First-principles data

We ran r2SCAN on As substituting for O (next to 2 V) in HfV2O7 [Pa-3] (1 in 28) and found that its net spin magnetisation per cell is 1 μ_B and its largest single-site spin moment (m_max) is 0.424 μ_B.
When In replacing Te in KTeOF3 [P2_1, no. 4] (doped with 12.5% indium) is calculated with PBEsol, the net spin magnetisation per cell is 1 μ_B and the largest single-site spin moment (m_max) is 0.853 μ_B.
When In substituting for Si in ilmenite-type ZnSiO3 [R-3] (1 in 8) is calculated with vdW-DF-cx, the net spin magnetisation per cell is 1 μ_B and the largest single-site spin moment (m_max) is 0.097 μ_B.
When Ba replacing W in 2H-WS2 [P6_3/mmc, no. 194] (substitution level 1/8) is calculated with r²SCAN+D3(BJ) (remark: doubtful: the moment doesn't fit the electron count, so bands are partly filled on this k-mesh), the net spin magnetisation per cell is 3.188 μ_B and the largest single-site spin moment (m_max) is 0.395 μ_B.
We ran r²SCAN+rVV10 on neutral interstitial In in Fe2CuInSe4 [I-42m, no. 121] (supercell size: 32 atoms) (remark: doubtful: the moment doesn't fit the electron count, so bands are partly filled on this k-mesh) and found that its net spin magnetisation per cell is 0.871 μ_B and its largest single-site spin moment (m_max) is 3.335 μ_B.
When Mn replacing Ta in TaP [I4_1md, no. 109] (doped with 25% manganese) is calculated with LDA, the net spin magnetisation per cell is 0.002 μ_B and the largest single-site spin moment (m_max) is 0.003 μ_B.
We ran PBEsol on Mo replacing vanadium in VCu3S4 [I-42m, no. 121] (substitution level 1/4) (remark: doubtful: the moment doesn't fit the electron count, so bands are partly filled on this k-mesh) and found that its net spin magnetisation per cell is 0.703 μ_B and its largest single-site spin moment (m_max) is 0.219 μ_B.
We ran PBEsol on a neutral O vacancy (site 2 of 7) in CuBaP2O7 [P-1, no. 2] (supercell size: 44 atoms) (remark: doubtful: the moment doesn't fit the electron count, so bands are partly filled on this k-mesh) and found that its net spin magnetisation per cell is 3.813 μ_B and its largest single-site spin moment (m_max) is 0.638 μ_B.
When neutral Gd on the Mn site in MnGdGe2O7 [Cmme, no. 67] (supercell size: 44 atoms) is calculated with EV93, the net spin magnetisation per cell is 47 μ_B and the largest single-site spin moment (m_max) is 6.765 μ_B.
We ran r2SCAN on Mn substituting for Cu in TiCu2 [Fd-3m] (1 in 16) (remark: doubtful) and found that its net spin magnetisation per cell is 17.64 μ_B.
We ran r2SCAN on neutral Cu on the vanadium site in Al2Cu5V [Pmmm, no. 47] (supercell size: 32 atoms) (remark: doubtful) and found that its net spin magnetisation per cell is 1.99 μ_B.
We ran mBJ on Cu replacing W in scheelite-type WBaO4 [I4_1/a, no. 88] (doped with 25% copper) and found that its net spin magnetisation per cell is 5 μ_B and its largest single-site spin moment (m_max) is 0.885 μ_B.
When a neutral Li vacancy in PdLi2Br6 [P-31m, no. 162] (supercell size: 27 atoms) is calculated with TASK, the net spin magnetisation per cell is 1 μ_B and the largest single-site spin moment (m_max) is 0.103 μ_B.
When a neutral In vacancy (site 1 of 3) in ordered Sc0.25In0.375Ga0.375N [P3m1, no. 156] (supercell size: 48 atoms) is calculated with PBEsol, the net spin magnetisation per cell is 3 μ_B and the largest single-site spin moment (m_max) is 0.620 μ_B.
When a neutral Al vacancy (site 2 of 2) in AlIn2N3 [R3, no. 146] (supercell size: 24 atoms) is calculated with PBEsol+SOC (remark: doubtful: the moment doesn't fit the electron count, so bands are partly filled on this k-mesh), the net spin magnetisation per cell is 2.863 μ_B, the largest single-site spin moment (m_max) is 0.496 μ_B and the largest absolute orbital contribution to an atom's magnetic moment is 0.002 μ_B.
When neutral Cd on the Te site in wurtzite CdTe (supercell size: 36 atoms) is calculated with r2SCAN (remark: doubtful: the moment doesn't fit the electron count, so bands are partly filled on this k-mesh), the net spin magnetisation per cell is 1.249 μ_B and the largest single-site spin moment (m_max) is 0.108 μ_B.
When Ga replacing Pt in PtRb3H5 [P4/mbm, no. 127] (substitution level 1/4) is calculated with vdW-DF-cx, the net spin magnetisation per cell is 0.997 μ_B and the largest single-site spin moment (m_max) is 0.077 μ_B.
When Mg substituting for Na in NaLi2CrO4 [I-42m] (1 in 4) is calculated with AM05, the net spin magnetisation per cell is 5 μ_B and the largest single-site spin moment (m_max) is 1.317 μ_B.
We ran r2SCAN on a neutral Ca-on-Th antisite in CaThI6 [R-3] (32-atom cell) and found that its net spin magnetisation per cell is 2 μ_B and its largest single-site spin moment (m_max) is 0.208 μ_B.
When Bi replacing Mn in AlMn [Pm-3m, no. 221] (substitution level 1/16) is calculated with r²SCAN+rVV10 (remark: doubtful), the net spin magnetisation per cell is 47.71 μ_B.
When a neutral Zn-on-Ir antisite in ZnIrF6 [R-3] (32-atom cell) is calculated with SOGGA, the net spin magnetisation per cell is 5 μ_B and the largest single-site spin moment (m_max) is 1.004 μ_B.
When a neutral Be vacancy (site 1 of 2) in CdBeMg2S4 [R3m, no. 160] (supercell size: 64 atoms) is calculated with r²SCAN+rVV10, the net spin magnetisation per cell is 2 μ_B and the largest single-site spin moment (m_max) is 0.408 μ_B.
We ran HSE06 on As replacing Se (site 3 of 10) in a sheet of PtSn2Hf2Se10 (doped with 5% arsenic) (remark: doubtful) and found that its net spin magnetisation per cell is 1 μ_B.
We ran HSE06 on a neutral Ni vacancy (site 2 of 3) in Ni5Pt2Fe [Cmmm, no. 65] (supercell size: 32 atoms) and found that its net spin magnetisation per cell is 34.09 μ_B and its largest single-site spin moment (m_max) is 3.617 μ_B.
When V substituting for Ti in Sr3Ti2RuO9 [Cmmm] (1 in 4) is calculated with HSE06 (remark: doubtful), the net spin magnetisation per cell is 3 μ_B and the largest single-site spin moment (m_max) is 1.451 μ_B.
When neutral interstitial Al in Al4Y4O11 [Pm, no. 6] (supercell size: 38 atoms) is calculated with r2SCAN, the net spin magnetisation per cell is 1 μ_B and the largest single-site spin moment (m_max) is 0.071 μ_B.
When a neutral La vacancy (site 1 of 2) in LuY3La2O9 [P3m1, no. 156] (supercell size: 45 atoms) is calculated with r2SCAN, the net spin magnetisation per cell is 3 μ_B and the largest single-site spin moment (m_max) is 0.425 μ_B.
When Al replacing Pb in PbCdNa2O4 [P2/m, no. 10] (substitution level 1/4) is calculated with PBEsol, the net spin magnetisation per cell is 1 μ_B and the largest single-site spin moment (m_max) is 0.192 μ_B.
We ran PBEsol+SOC on N replacing O (next to 1 W) in hexagonal WO3 [P6_3/mcm, no. 193] (substitution level 1/18) and found that its net spin magnetisation per cell is 0.999 μ_B, its largest single-site spin moment (m_max) is 0.452 μ_B and its largest absolute orbital contribution to an atom's magnetic moment is 0.003 μ_B.
We ran optB88-vdW on a neutral W vacancy (next to 3 Se and 3 Te) in ordered WS0.5SeTe0.5 [P3m1, no. 156] (supercell size: 24 atoms) (remark: doubtful) and found that its net spin magnetisation per cell is 0.218 μ_B and its largest single-site spin moment (m_max) is 0.036 μ_B.
We ran rVV10 on Br replacing Te (site 6 of 7) in VMo3SeTe7 [P3m1, no. 156] (substitution level 1/21) and found that its net spin magnetisation per cell is 1.929 μ_B and its largest single-site spin moment (m_max) is 0.660 μ_B.
We ran r²SCAN+rVV10 on Ni replacing Cu in chalcopyrite InCuSe2 [I-42d, no. 122] (doped with 10% nickel) (remark: doubtful: the moment doesn't fit the electron count, so bands are partly filled on this k-mesh) and found that its net spin magnetisation per cell is 1.25 μ_B and its largest single-site spin moment (m_max) is 0.916 μ_B.